| Formula | Case | Method | Remark | Result |
|---|---|---|---|---|
| clean Cu(111) surface | bis(ethylcyclopentadienyl)ruthenium adsorbed on a full inhibitor layer of 1-hexyne (bound by BuCCH → C6H9* + ½ H2; 6.1 per nm²), lateral cell area: 1.48 nm² | r2SCAN+rVV10 | - | shortest distance from the molecule's C to an inhibitor's H 2.65 Å; height of the precursor's Ru above the undisturbed layer's top heavy atom 4.7 Å; net Bader charge of the adsorbed molecule 0.00 e |
| clean Ru(0001) surface | tricarbonyl(trimethylenemethane)ruthenium adsorbed on a full inhibitor layer of ethanethiol (bound by EtSH → C2H5S* + ½ H2; 6.3 per nm²), less one molecule per cell,, lateral cell area: 1.57 nm² | r2SCAN+rVV10 | - | shortest distance from the molecule's C to an inhibitor's H 2.74 Å; height of the precursor's Ru above the undisturbed layer's top heavy atom 3.2 Å; net Bader charge of the adsorbed molecule -0.01 e |
| non-crystalline HfO₂ with 6.7 surface OH groups per square nanometer | methoxo(methyl)bis(methylcyclopentadienyl)hafnium adsorbed on a full inhibitor layer of butylphosphonic acid (bound by BuPO3H2 + OH* → PC4H10O3* + H2O; 3.3 per nm²), less one molecule per cell,, lateral cell area: 1.19 nm² | r2SCAN+rVV10 | one patch of a glass that a learned potential made | shortest distance from the molecule's C to an inhibitor's H 2.13 Å; height of the precursor's Hf above the undisturbed layer's top heavy atom -0.2 Å; net Bader charge of the adsorbed molecule 0.04 e |
| wurtzite CoO(0001) with 5.7 bridging OH per nm² (a model of cobalt's native oxide) | tricarbonyl(trimethylenemethane)ruthenium adsorbed on a full inhibitor layer of acetic acid (bound by AcOH + OH* → C2H3O2* + H2O; 5.7 per nm²), 1.40 nm² cell | r2SCAN+rVV10 | - | shortest distance from the molecule's C to an inhibitor's H 2.58 Å; height of the precursor's Ru above the undisturbed layer's top heavy atom 3.2 Å; net Bader charge of the adsorbed molecule 0.00 e |
| non-crystalline SiO₂ with 4.1 surface OH groups per square nanometer | Mo(CO)6 adsorbed on a full inhibitor layer of (dimethylamino)trimethylsilane (bound by SiMe3(NMe2) + H* → SiC3H9* + C2H7N; 2.8 per nm²), less one molecule per cell,, lateral cell area: 1.45 nm² | r2SCAN+rVV10 | one patch of a glass that a learned potential made; the slab has a lower form | shortest distance from the molecule's C to an inhibitor's H 2.68 Å; height of the precursor's Mo above the undisturbed layer's top heavy atom 1.0 Å; net Bader charge of the adsorbed molecule -0.03 e |
| non-crystalline Ta₂O₅ with 4.7 surface OH groups per square nanometer | bis(ethylcyclopentadienyl)ruthenium adsorbed on a full inhibitor layer of aniline (bound by aniline + OH* → C6H6N* + H2O; 3.9 per nm²), less one molecule per cell,, lateral cell area: 1.27 nm² | r2SCAN+rVV10 | crowded by its periodic images; one patch of a glass that a learned potential made; the slab has a lower form | shortest distance from the molecule's C to an inhibitor's H 2.48 Å; height of the precursor's Ru above the undisturbed layer's top heavy atom 1.4 Å; net Bader charge of the adsorbed molecule 0.01 e |
| clean Mo(110) surface | Mo(C6H6)2 adsorbed on a full inhibitor layer of aniline (bound by aniline → C6H6N* + ½ H2; 2.6 per nm²), lateral cell area: 1.54 nm² | r2SCAN+rVV10 | - | shortest distance from the molecule's C to an inhibitor's H 2.69 Å; height of the precursor's Mo above the undisturbed layer's top heavy atom 4.6 Å; net Bader charge of the adsorbed molecule 0.02 e |
| clean W(110) surface | bis(ethylcyclopentadienyl)ruthenium adsorbed on a full inhibitor layer of pyridine (bound by pyridine → C5H4N* + ½ H2; 4.7 per nm²), lateral cell area: 1.48 nm² | r2SCAN+rVV10 | - | shortest distance from the molecule's C to an inhibitor's H 2.63 Å; height of the precursor's Ru above the undisturbed layer's top heavy atom 3.1 Å; net Bader charge of the adsorbed molecule 0.01 e |